Computed values

Q: What does PET-OMAD-S (machine-learned potential) give for orthorhombic Sn3GeO8 [#65] (+2% uniaxial strain along [010])?
A: The strain energy Es is 4.864 meV/atom and the tension-positive uniaxial stress is 6.584 GPa.

Q: What does MACE-MPA-0+D3(BJ) (machine-learned potential) give for monoclinic LaScTa2O8 [#8] (+0.75% biaxial strain in the (001) plane)?
A: The strain energy Es is 1.129 meV/atom and the mean in-plane stress σ∥ (positive = tensile) is 1.775 GPa.

Task: estimate the GGA-PBEsol result for YRh2 [Fd-3m] (-0.75% biaxial strain in the (001) plane).
Answer: strain energy Es 1.349 meV/atom and mean in-plane stress σ∥ (positive = tensile) -1.704 GPa

Q: What does MACE-MPA-0 (machine-learned potential) give for alpha-cristobalite germanium dioxide [#92] (-0.8% biaxial strain in the (110) plane)?
A: The strain energy Es is 0.255 meV/atom and the mean in-plane stress σ∥ (positive = tensile) is -0.317 GPa.

Task: estimate the CHGNet 0.3.0 (machine-learned potential) result for NiS [Fm-3m] (+0.5% biaxial strain in the (001) plane).
Answer: strain energy Es 1.438 meV/atom and mean in-plane stress σ∥ (positive = tensile) 2.949 GPa

Q: What does MEAM (force field) give for fcc copper (-0.8% biaxial strain in the (001) plane)?
A: The strain energy Es is 0.608 meV/atom and the mean in-plane stress σ∥ (positive = tensile) is -1.051 GPa.

Q: What does PET-MAD-S 1.6 (machine-learned potential) give for orthorhombic MoCo2B4 [#71] (+3% biaxial strain in the (010) plane)?
A: The strain energy Es is 25.81 meV/atom and the mean in-plane stress σ∥ (positive = tensile) is 16.36 GPa.

Task: estimate the GGA-PBEsol result for CdZnO2 [P3m1] (-0.75% biaxial strain in the (0001) plane).
Answer: strain energy Es 0.786 meV/atom and mean in-plane stress σ∥ (positive = tensile) -1.073 GPa

Q: What does MACE-MPA-0 (machine-learned potential) give for MgZnO2 [Pmn21] (+3% uniaxial strain along [001])?
A: The strain energy Es is 4.628 meV/atom and the tension-positive uniaxial stress is 4.209 GPa.

Q: What does MACE-MPA-0+D3(BJ) (machine-learned potential) give for cubic MgZnAl4O8 [#216] (+3.6% biaxial strain in the (001) plane)?
A: The strain energy Es is 18.49 meV/atom and the mean in-plane stress σ∥ (positive = tensile) is 8.181 GPa.

Task: estimate the SCAN result for monoclinic In2Ga2N3As [#6] (+1.5% uniaxial strain along [100]).
Answer: strain energy Es 2.271 meV/atom and tension-positive uniaxial stress 3.200 GPa

Q: What does DFT-LDA give for a freestanding sheet of GeTaVS6 (+6% uniaxial strain in its plane, at right angles to a shortest lattice vector)?
A: The strain energy Es is 24.82 meV/atom and the σ2D (uniaxial, tensile positive) is 3.841 N/m.